The band of the antisymmetric C-H stretch of CH3 bonded to Si (6 modes per cell) at the reacting site after the step O-H* + SiMe3(NMe2) → O-SiMe3* + HNMe2 on (2×1)-reconstructed Si(100) surface with each dimer capped by one OH and one H and all OH on the same side of the row (simulation cell of 1.2 nm²) was studied in PBEsol (remark: not checked against measurements; the product may have lower forms), where its infrared intensity (per cell, field normal to the surface) equals 8.4 km/mol.